At the r2SCAN+rVV10 level, Ga2P2HF (Pmn21) shows a density of 3.46 g/cm³ and a cohesive energy of 3.60 eV/atom.
At the r²SCAN level, tetragonal Ca2TaSbO7 (P-4m2, #115) shows a net magnetic moment of 0.0 μB/atom.
According to r²SCAN, a tetragonal Ca4SiTe2(001) slab (I-42d, #122) has a surface energy of 0.6 J/m2.
At the r2SCAN+rVV10 level, Sc4As2S3 (P-3m1) shows a net magnetic moment of 0.0 μB/atom.
At the r2SCAN+rVV10 level, trigonal KY2PTe2 (P-3m1, #164) shows a computed band gap of 0.5 eV.
According to r²SCAN, Fe10GaB3 (Fm-3m) has a formation energy of -0.1 eV/atom.
According to optB86b-vdW, TaNbTe2S2 (P-3m1) has a net magnetic moment of 0.0 μB/atom.
According to HSE, orthorhombic Li2BeGeSe4 (Pmn21, #31) has a computed band gap of 2.0 eV.
According to r2SCAN+rVV10, the (210) face of cubic lead tin telluride (Pb7SnTe8) (Fm-3m, #225) has a surface energy of 0.4 J/m2.
At the r²SCAN level, Zr4TiAgIn2 (I4/mcm) (remark: the magnetic order is undecided) shows a largest atomic moment of 0.66 μB, a magnetisation of 0.29 T, a size of the spin polarisation at Fermi level of 28 % and a lead of parallel spins over the best other order of 1 meV per magnetic atom.
At the r²SCAN level, an orthorhombic Sc-Ni compound ScNi(102) slab (Pnma, #62) (nonmagnetic calculation) shows a work function of 3.5 eV.
At the r2SCAN+rVV10 level, Mg8Hg3MoTe12 (P1) shows a bulk modulus of 39 GPa.
According to HSE, NaYTe2 (R-3m) has a computed least direct gap of 2.97 eV and a computed band gap with spin-orbit coupling of 1.54 eV.
At the r²SCAN level, Ta3SiB4 (P-6m2) shows a bulk modulus of 275 GPa.
According to r²SCAN, the (211) face of tetragonal molybdenum platinum germanide (Mo5PtGe2) (I4/mcm, #140) has a surface energy of 2.2 J/m2.
At the r²SCAN level, monoclinic Ir-Au-Be compound Ir10Au22Be15 (P2/m, #10) shows a shear modulus of 39 GPa and a Young's modulus of 109 GPa.
According to r²SCAN, orthorhombic Zr8Ga3Ge11BiTe (Amm2, #38) has a bulk modulus of 107 GPa.
At the r²SCAN level, hexagonal BaAl2O4 (P63) shows a hole self-trapping energy of 0.84 eV, a depth of the self-trapped hole's level of 2.20 eV and a depth of the level of a hole self-trapped on O of 2.20 eV.
According to r²SCAN, orthorhombic calcium hafnium oxide (Ca2HfO4) (Pbca, #61) has a computed band gap of 4.9 eV.
According to r²SCAN, rhombohedral Ba3Sc2H6O3 (R-3c, #167) has a shear modulus of 33 GPa and a Young's modulus of 82 GPa.
According to a learned potential, on slabs that it relaxed and DFT didn't, tetragonal lanthanum indium telluride (LaInTe) (P4/nmm, #129) has a mean surface energy of the equilibrium shape, from slabs that a learned potential relaxed and DFT didn't of 0.61 J/m², a share of the equilibrium shape on its main form of face, from slabs that a learned potential relaxed and DFT didn't of 53 %, a flatness of the equilibrium shape, from slabs that a learned potential relaxed and DFT didn't of 1.24, an elongation of the equilibrium shape, from slabs that a learned potential relaxed and DFT didn't of 1 and a sphericity of the equilibrium shape, from slabs that a learned potential relaxed and DFT didn't of 0.93.
At the a search for hops corrected in HSE06 (with a learned potential, which alone relaxed some or all structures) level, Lu2Si2O7 (Fd-3m) (ion: Cu, by: interstitial, directions: 1) shows a migration barrier for interstitial Cu along the easiest path, by HSE06 of 2.08 eV.
According to r2SCAN with the RPA's correction, neutral Vac_Pt in L12 TiPt3 (Pm-3m, #221) has an energy of a vacancy of Pt with the RPA's correction of 2.20 eV.
At the r²SCAN level, a cubic Sr2P7I(111) slab (P213, #198) shows a surface energy of 0.4 J/m2.
According to r2SCAN+rVV10, triclinic Y12O11(O2)7 (P1, #1) has a net magnetic moment of 0.0 μB/atom.
According to r²SCAN, orthorhombic Eu-Co compound EuCo5 (Pnma, #62) has a net magnetic moment of 0.3 μB/atom.
According to r²SCAN, tetragonal cobalt manganese nitride (Co2MnN3) (I-4m2, #119) has a formation energy of -0.1 eV/atom.
According to GGA-PBEsol, the (20-1) face of monoclinic tantalum tungsten nitride (Ta35WN18) (Cm, #8) has a surface energy of 2.9 J/m2.
At the r²SCAN level, cubic lanthanum copper nickel oxide (LaCu3Ni4O12) (Im-3, #204) shows a largest atomic moment of 0.93 μB, a magnetisation of 0.25 T, a size of the spin polarisation at Fermi level of 100 % and a lead of parallel spins over the best other order of 19 meV per magnetic atom.
At the r2SCAN+U, scaled to measurement level, MgBeF4 (I-4) shows an energy of Mn²⁺'s emission from r2SCAN+U of 2.55 eV.
According to GGA-PBEsol, a monoclinic Hf2Zr3TaC3N3(31-1) slab (P2/m, #10) has a work function of 2.9 eV.
At the r2SCAN (on a learned potential's structures, which DFT didn't relax again where its forces were small, with any size correction from that potential's own relaxations) level, orthorhombic cesium rubidium fluoride (CsRbF2) (Pnma, #62) (ion: F, by: vacancy, directions: 3) shows a migration barrier for F by vacancies in all three directions of 0.42 eV.